Computed values

With DFT (PBEsol), we obtain for rhombohedral Ga$_{4}$BAs$_{3}$Sb$_{2}$ (No. 160) an elastic constant C44 of 38.40 GPa, a Poisson's ratio (Hill average) of 0.252, a Vickers hardness (empirical estimate) of 6.151 GPa, a longitudinal speed of sound in a polycrystal of 4.720 km/s, a transverse speed of sound in a polycrystal of 2.717 km/s and an elastic Debye temperature of 316.8 K. With SCAN+rVV10, we obtain for Ag4MoWO8 (F-43m, #216) a calculated band gap of 2.06 eV. With DFT (LDA), we obtain for BaCa2MgSnSiO8 (P3) (remark: doubtful: it includes the strain energy of another functional's geometry) a formation energy of -3.08 eV/atom. Calculations on a neutral Y vacancy defect (v$_\text{Y}$) (site 1 of 3) in rhombohedral AlScY$_{6}$N$_{8}$ (No. 166) (calculated in a cell of 48 atoms) with TM (remark: doubtful: the moment doesn't fit the electron count, so bands are partly filled on this k-mesh) yield a net spin moment of the cell of 2.123 μB and a largest spin moment on one atom of 0.250 μB. Calculations on a Ge-on-Al substitution (Ge$_\text{Al}$) in trigonal Al$_{2}$TaSr$_{3}$O$_{9}$ (No. 164) (1 out of 6) with DFT (r2SCAN) yield a density of states within about 0.4 eV of the Fermi level of 0.302 states/eV per atom. With DFT (r2SCAN), we obtain for a neutral S-on-Li antisite defect (S$_\text{Li}$) (site 2 of 2) in triclinic MoLiS$_{2}$ (No. 2) (calculated in a cell of 32 atoms) a mean outward shift of the defect site's first shell of neighbours of 0.087 Å and a largest shift of a host atom of 0.500 Å. With DFT (LDA), we obtain for the (101) surface of Y3RuNi2 (P4/mmm) (12.7 Å film) a density of states within about 0.2 eV of the Fermi level of 0.701 states/eV per atom. With HSE06@PBE, we obtain for a sheet of Al6Te5Se a calculated band gap of 2.45 eV. Calculations on a Na-on-Li substitution (Na$_\text{Li}$) (next to 4 Li and 4 Si) in cubic MgLi$_{2}$Si (No. 216) (1 out of 32) with optB86b-vdW yield a calculated gap between filled and empty levels of 0.143 eV. Calculations on the (110) surface of PdAu3In (Cmcm) (8.0 Å film) with DFT (r2SCAN) yield a work function of 4.73 eV. Calculations on a tetragonal Al$_{2}$Cu$_{3}$Au(001) slab (No. 141) (5.7 Å thick) with BEEF-vdW (remark: doubtful: it includes the strain energy of another functional's geometry) yield a surface energy of 1.55 J/m2. Calculations on Ba2Bi2O2Te3 (C2/m) with OFR2 (remark: doubtful: it includes the strain energy of another functional's geometry) yield a formation energy of -1.48 eV/atom. With DFT (r2SCAN), we obtain for a Co-on-Ni substitution (Co$_\text{Ni}$) in orthorhombic NiTiP (No. 62) (1 out of 8) a density of states within about 0.4 eV of the Fermi level of 0.630 states/eV per atom. Calculations on a Sn-on-Bi substitution (Sn$_\text{Bi}$) in tetragonal BiCa$_{4}$Te$_{2}$I (No. 139) (1 out of 4) with DD-RSH-CAM (remark: doubtful) yield a calculated widest gap near the Fermi level of 0.770 eV and a calculated gap between filled and empty levels of 0.770 eV. Calculations on W substituting for Ni in L12 Ni3Sn (Pm-3m) (1 in 24) with AM05 yield a density of states within about 0.4 eV of the Fermi level of 0.774 states/eV per atom. Calculations on a neutral B interstitial in YbSi3 (I4/mmm) (64-atom cell, Yb-rich) with DFT (r2SCAN) (remark: doubtful) yield a formation energy of 1.55 eV. Calculations on orthorhombic InAu$_{6}$Cu$_{2}$ (No. 71) with DFT (r2SCAN) yield a volume of 16.7 Å³/atom. With hybrid DFT (HSE06), we obtain for a neutral Al vacancy (site 4 of 5) in Al5PAs2Sb2 (R3m) (70-atom cell) a calculated widest gap near the Fermi level of 0.970 eV, a calculated gap between filled and empty levels of 0.000 eV and a largest spin moment on one atom of 0.371 μB. Calculations on a Re-on-vanadium substitution (Re$_\text{V}$) in B2 RuV (No. 221) (1 out of 16) with hybrid DFT (HSE06) yield a density of states within about 0.4 eV of the Fermi level of 0.608 states/eV per atom. With hybrid DFT (HSE06), we obtain for a tetragonal GaRu$_{4}$Sc$_{5}$(101) slab (No. 123) (9.4 Å thick) (remark: doubtful: it includes the strain energy of another functional's geometry) a surface energy of 2.15 J/m2. Calculations on Si2GeO6 (C2) with DFT (r2SCAN) yield a shear modulus (Hill average) of 37.04 GPa, a Young's modulus (Hill average) of 85.80 GPa, an energy of mixing from SiO2 and GeO2 in the P3221 structure of 10.22 meV/atom, a longitudinal speed of sound in a polycrystal of 5.337 km/s, a transverse speed of sound in a polycrystal of 3.400 km/s and an elastic Debye temperature of 473.9 K. Calculations on a hexagonal In$_{5}$PtY$_{3}$(10$\bar{1}$0) slab (No. 189) (6.4 Å thick) with HSEsol (remark: doubtful: it includes the strain energy of another functional's geometry) yield a surface energy of 1.25 J/m2. With DFT (r2SCAN), we obtain for the (100) surface of Rh3Ni (I4/mmm) (5.6 Å film) (remark: doubtful) a net magnetic moment of 0.47 μB/atom. Calculations on tetragonal Sn$_{4}$Pd (No. 125) with DFT (LDA) yield a density of states within about 0.2 eV of the Fermi level of 0.472 states/eV per atom.